Computed values

r2SCAN + SOC predicts that hole transport in rocksalt lead polonide (remark: The undoped crystal's own electrons and holes change the coefficient by 10 μV/K or more up to 10¹⁹ per cm³ at 300 K, up to 10²⁰ at 600 K and up to 10²⁰ at 900 K, and the second set's often at heavier doping and lower temperature too. Those values hang on the overlap, and on giving electrons and holes the same relaxation time. r2SCAN can close a real gap. HSE06 gives these bands no gap) has a Seebeck coefficient (1e+18 cm⁻³ doping, 900 K) of 36 uV/K, a Seebeck coefficient (1e+19 cm⁻³ doping, 900 K) of 41 uV/K, a Seebeck coefficient (1e+20 cm⁻³ doping, 900 K) of 86 uV/K and a Seebeck coefficient (1e+21 cm⁻³ doping, 900 K) of 93 uV/K.

r2SCAN + SOC gives conduction-band electrons in vacancy-ordered double perovskite cesium tellurium chloride a Seebeck coefficient (1e+18 cm⁻³ doping, 900 K) of -718 uV/K, a Seebeck coefficient (1e+19 cm⁻³ doping, 900 K) of -519 uV/K, a Seebeck coefficient (1e+20 cm⁻³ doping, 900 K) of -321 uV/K and a Seebeck coefficient (1e+21 cm⁻³ doping, 900 K) of -123 uV/K.

HSE06 + SOC predicts that hole transport in silver orthosilicate (Ag4SiO4) (P4_2/n) has a Seebeck coefficient (1e+18 cm⁻³ doping, 900 K) of 720 uV/K, a Seebeck coefficient (1e+19 cm⁻³ doping, 900 K) of 522 uV/K, a Seebeck coefficient (1e+20 cm⁻³ doping, 900 K) of 326 uV/K and a Seebeck coefficient (1e+21 cm⁻³ doping, 900 K) of 142 uV/K.

r2SCAN + SOC predicts that hole transport in YRbCs2F6 (Fm-3m) has a Seebeck coefficient (1e+18 cm⁻³ doping, 900 K) of 934 uV/K, a Seebeck coefficient (1e+19 cm⁻³ doping, 900 K) of 736 uV/K, a Seebeck coefficient (1e+20 cm⁻³ doping, 900 K) of 538 uV/K and a Seebeck coefficient (1e+21 cm⁻³ doping, 900 K) of 339 uV/K.

HSE06 + SOC predicts that conduction-band electrons in ZnCa2O3 (Immm) has a Seebeck coefficient (1e+18 cm⁻³ doping, 900 K) of -510 uV/K, a Seebeck coefficient (1e+19 cm⁻³ doping, 900 K) of -315 uV/K and a Seebeck coefficient (1e+20 cm⁻³ doping, 900 K) of -138 uV/K.

r2SCAN + SOC gives holes in pyrochlore Y2Ge2O7 (Fd-3m) a Seebeck coefficient (1e+18 cm⁻³ doping, 900 K) of 848 uV/K, a Seebeck coefficient (1e+19 cm⁻³ doping, 900 K) of 649 uV/K, a Seebeck coefficient (1e+20 cm⁻³ doping, 900 K) of 451 uV/K and a Seebeck coefficient (1e+21 cm⁻³ doping, 900 K) of 251 uV/K.

r2SCAN + SOC predicts that electrons in Ca6ZrS8 (Fm-3m) has a Seebeck coefficient (1e+18 cm⁻³ doping, 900 K) of -716 uV/K, a Seebeck coefficient (1e+19 cm⁻³ doping, 900 K) of -518 uV/K, a Seebeck coefficient (1e+20 cm⁻³ doping, 900 K) of -322 uV/K and a Seebeck coefficient (1e+21 cm⁻³ doping, 900 K) of -138 uV/K.

HSE06 + SOC predicts that hole transport in bismuth oxytelluride (Bi2O2Te) (I4/mmm) has a Seebeck coefficient (1e+18 cm⁻³ doping, 900 K) of -20 uV/K, a Seebeck coefficient (1e+19 cm⁻³ doping, 900 K) of -8 uV/K, a Seebeck coefficient (1e+20 cm⁻³ doping, 900 K) of 93 uV/K and a Seebeck coefficient (1e+21 cm⁻³ doping, 900 K) of 80 uV/K.

HSE06 + SOC gives hole transport in ZrYF7 (P2_1) (remark: The holes are so heavy that they may hop rather than move in bands, which the calculation assumes) a Seebeck coefficient (1e+18 cm⁻³ doping, 900 K) of 844 uV/K, a Seebeck coefficient (1e+19 cm⁻³ doping, 900 K) of 646 uV/K, a Seebeck coefficient (1e+20 cm⁻³ doping, 900 K) of 448 uV/K and a Seebeck coefficient (1e+21 cm⁻³ doping, 900 K) of 252 uV/K.

r2SCAN + SOC predicts that hole transport in Au2CaO4 (I4_1/a) has a Seebeck coefficient (1e+18 cm⁻³ doping, 900 K) of 856 uV/K, a Seebeck coefficient (1e+19 cm⁻³ doping, 900 K) of 658 uV/K, a Seebeck coefficient (1e+20 cm⁻³ doping, 900 K) of 460 uV/K and a Seebeck coefficient (1e+21 cm⁻³ doping, 900 K) of 270 uV/K.

r2SCAN + SOC predicts that hole transport in HfZnO3 (R-3c) has a Seebeck coefficient (1e+18 cm⁻³ doping, 900 K) of 833 uV/K, a Seebeck coefficient (1e+19 cm⁻³ doping, 900 K) of 635 uV/K, a Seebeck coefficient (1e+20 cm⁻³ doping, 900 K) of 438 uV/K and a Seebeck coefficient (1e+21 cm⁻³ doping, 900 K) of 251 uV/K.

r2SCAN + SOC gives conduction-band electrons in V2BiYO8 (I-4m2) a Seebeck coefficient (1e+18 cm⁻³ doping, 900 K) of -789 uV/K, a Seebeck coefficient (1e+19 cm⁻³ doping, 900 K) of -591 uV/K, a Seebeck coefficient (1e+20 cm⁻³ doping, 900 K) of -392 uV/K and a Seebeck coefficient (1e+21 cm⁻³ doping, 900 K) of -193 uV/K.

HSE06 + SOC gives hole transport in InAgTeSe (I2_12_12_1) a Seebeck coefficient (1e+18 cm⁻³ doping, 900 K) of 530 uV/K, a Seebeck coefficient (1e+19 cm⁻³ doping, 900 K) of 442 uV/K, a Seebeck coefficient (1e+20 cm⁻³ doping, 900 K) of 253 uV/K and a Seebeck coefficient (1e+21 cm⁻³ doping, 900 K) of 105 uV/K.

r2SCAN + SOC gives conduction-band electrons in Ti2SrBa2O7 (I4/mmm) a Seebeck coefficient (1e+18 cm⁻³ doping, 900 K) of -650 uV/K, a Seebeck coefficient (1e+19 cm⁻³ doping, 900 K) of -452 uV/K, a Seebeck coefficient (1e+20 cm⁻³ doping, 900 K) of -256 uV/K and a Seebeck coefficient (1e+21 cm⁻³ doping, 900 K) of -82 uV/K.

r2SCAN + SOC predicts that hole transport in NbRbB2O6 (Pmn2_1) has a Seebeck coefficient (1e+18 cm⁻³ doping, 900 K) of 799 uV/K, a Seebeck coefficient (1e+19 cm⁻³ doping, 900 K) of 601 uV/K, a Seebeck coefficient (1e+20 cm⁻³ doping, 900 K) of 402 uV/K and a Seebeck coefficient (1e+21 cm⁻³ doping, 900 K) of 204 uV/K.

HSE06 + SOC gives electrons in Cd2Ta2O7 (Fd-3m) a Seebeck coefficient (1e+18 cm⁻³ doping, 900 K) of -504 uV/K, a Seebeck coefficient (1e+19 cm⁻³ doping, 900 K) of -308 uV/K and a Seebeck coefficient (1e+20 cm⁻³ doping, 900 K) of -133 uV/K.

HSE06 + SOC predicts that hole transport in Al2Zn5S8 (I-4m2) has a Seebeck coefficient (1e+18 cm⁻³ doping, 900 K) of 792 uV/K, a Seebeck coefficient (1e+19 cm⁻³ doping, 900 K) of 594 uV/K, a Seebeck coefficient (1e+20 cm⁻³ doping, 900 K) of 396 uV/K and a Seebeck coefficient (1e+21 cm⁻³ doping, 900 K) of 200 uV/K.

r2SCAN + SOC predicts that hole transport in cesium tetrafluoroborate (CsBF4) (Pnma) (remark: The holes are so heavy that they may hop rather than move in bands, which the calculation assumes) has a Seebeck coefficient (1e+18 cm⁻³ doping, 900 K) of 920 uV/K, a Seebeck coefficient (1e+19 cm⁻³ doping, 900 K) of 721 uV/K, a Seebeck coefficient (1e+20 cm⁻³ doping, 900 K) of 523 uV/K and a Seebeck coefficient (1e+21 cm⁻³ doping, 900 K) of 324 uV/K.

HSE06 + SOC predicts that conduction-band electrons in TaY3O7 (C222_1) has a Seebeck coefficient (1e+18 cm⁻³ doping, 900 K) of -737 uV/K, a Seebeck coefficient (1e+19 cm⁻³ doping, 900 K) of -539 uV/K, a Seebeck coefficient (1e+20 cm⁻³ doping, 900 K) of -342 uV/K and a Seebeck coefficient (1e+21 cm⁻³ doping, 900 K) of -155 uV/K.

r2SCAN + SOC predicts that hole transport in zinc silicate-III has a Seebeck coefficient (1e+18 cm⁻³ doping, 900 K) of 812 uV/K, a Seebeck coefficient (1e+19 cm⁻³ doping, 900 K) of 614 uV/K, a Seebeck coefficient (1e+20 cm⁻³ doping, 900 K) of 416 uV/K and a Seebeck coefficient (1e+21 cm⁻³ doping, 900 K) of 226 uV/K.

HSE06 + SOC predicts that electrons in β-BaZn2As2 (I4/mmm) has a Seebeck coefficient (1e+18 cm⁻³ doping, 900 K) of -81 uV/K, a Seebeck coefficient (1e+19 cm⁻³ doping, 900 K) of -200 uV/K and a Seebeck coefficient (1e+20 cm⁻³ doping, 900 K) of -131 uV/K.

HSE06 + SOC gives hole transport in fluorite-type radium fluoride a Seebeck coefficient (1e+18 cm⁻³ doping, 900 K) of 890 uV/K, a Seebeck coefficient (1e+19 cm⁻³ doping, 900 K) of 692 uV/K, a Seebeck coefficient (1e+20 cm⁻³ doping, 900 K) of 493 uV/K and a Seebeck coefficient (1e+21 cm⁻³ doping, 900 K) of 295 uV/K.

HSE06 + SOC predicts that hole transport in Ca2SrO3 (P-3m1) has a Seebeck coefficient (1e+18 cm⁻³ doping, 900 K) of 820 uV/K, a Seebeck coefficient (1e+19 cm⁻³ doping, 900 K) of 622 uV/K, a Seebeck coefficient (1e+20 cm⁻³ doping, 900 K) of 424 uV/K and a Seebeck coefficient (1e+21 cm⁻³ doping, 900 K) of 236 uV/K.

r2SCAN + SOC predicts that electrons in TaVO5 (Pnma) has a Seebeck coefficient (1e+18 cm⁻³ doping, 900 K) of -645 uV/K, a Seebeck coefficient (1e+19 cm⁻³ doping, 900 K) of -448 uV/K, a Seebeck coefficient (1e+20 cm⁻³ doping, 900 K) of -257 uV/K and a Seebeck coefficient (1e+21 cm⁻³ doping, 900 K) of -103 uV/K.

HSE06 + SOC predicts that holes in calcium ferrite-type CaAl2O4 (Pnma) has a Seebeck coefficient (1e+18 cm⁻³ doping, 900 K) of 785 uV/K, a Seebeck coefficient (1e+19 cm⁻³ doping, 900 K) of 586 uV/K, a Seebeck coefficient (1e+20 cm⁻³ doping, 900 K) of 389 uV/K and a Seebeck coefficient (1e+21 cm⁻³ doping, 900 K) of 203 uV/K.

HSE06 + SOC predicts that hole transport in PdLa2S3 (C2/c) has a Seebeck coefficient (1e+18 cm⁻³ doping, 900 K) of 685 uV/K, a Seebeck coefficient (1e+19 cm⁻³ doping, 900 K) of 487 uV/K, a Seebeck coefficient (1e+20 cm⁻³ doping, 900 K) of 289 uV/K and a Seebeck coefficient (1e+21 cm⁻³ doping, 900 K) of 98 uV/K.

HSE06 + SOC gives electrons in Ba8PtSi2O14 (C2/m) a Seebeck coefficient (1e+18 cm⁻³ doping, 900 K) of -734 uV/K, a Seebeck coefficient (1e+19 cm⁻³ doping, 900 K) of -535 uV/K, a Seebeck coefficient (1e+20 cm⁻³ doping, 900 K) of -335 uV/K and a Seebeck coefficient (1e+21 cm⁻³ doping, 900 K) of -121 uV/K.

r2SCAN + SOC gives electrons in Pb3Mg3(TeO6)(PO4)2 (P321) a Seebeck coefficient (1e+18 cm⁻³ doping, 900 K) of -572 uV/K, a Seebeck coefficient (1e+19 cm⁻³ doping, 900 K) of -374 uV/K, a Seebeck coefficient (1e+20 cm⁻³ doping, 900 K) of -187 uV/K and a Seebeck coefficient (1e+21 cm⁻³ doping, 900 K) of -40 uV/K.

r2SCAN + SOC gives hole transport in phospham (PN2H) (P2_12_12_1) a Seebeck coefficient (1e+18 cm⁻³ doping, 900 K) of 702 uV/K, a Seebeck coefficient (1e+19 cm⁻³ doping, 900 K) of 504 uV/K, a Seebeck coefficient (1e+20 cm⁻³ doping, 900 K) of 309 uV/K and a Seebeck coefficient (1e+21 cm⁻³ doping, 900 K) of 143 uV/K.

r2SCAN + SOC predicts that hole transport in L-antimony(III) oxyfluoride has a Seebeck coefficient (1e+18 cm⁻³ doping, 900 K) of 676 uV/K, a Seebeck coefficient (1e+19 cm⁻³ doping, 900 K) of 478 uV/K, a Seebeck coefficient (1e+20 cm⁻³ doping, 900 K) of 282 uV/K and a Seebeck coefficient (1e+21 cm⁻³ doping, 900 K) of 110 uV/K.

HSE06 + SOC gives conduction-band electrons in TlBa2O7H7 (C2/c) a Seebeck coefficient (1e+18 cm⁻³ doping, 900 K) of -553 uV/K, a Seebeck coefficient (1e+19 cm⁻³ doping, 900 K) of -356 uV/K and a Seebeck coefficient (1e+20 cm⁻³ doping, 900 K) of -172 uV/K.

HSE06 + SOC predicts that conduction-band electrons in AsS2 (P2_1) has a Seebeck coefficient (1e+18 cm⁻³ doping, 900 K) of -658 uV/K, a Seebeck coefficient (1e+19 cm⁻³ doping, 900 K) of -460 uV/K, a Seebeck coefficient (1e+20 cm⁻³ doping, 900 K) of -268 uV/K and a Seebeck coefficient (1e+21 cm⁻³ doping, 900 K) of -100 uV/K.